Calculated properties

Within rev-vdW-DF2, the band of the C-H stretch of CH3 bonded to N (the higher in wavenumber of 2 such; 4 modes per cell) at the reacting site after the step O-SiMe3* + Sn(NMe2)4 → O-Sn(NMe2)3* + SiMe3(NMe2) (earlier: SiMe3(NMe2) binds at O-H and loses NMe2 as HNMe2) on (101)-oriented alpha-cristobalite SiO2 with 4.9 Q3 Si-OH surface sites per nm² (slab model with a cell area of 1.6 nm²) (remark: not checked against measurements; the product may have lower forms) is found to have an integrated IR absorption intensity per cell, polarised along the surface normal of 15 km/mol.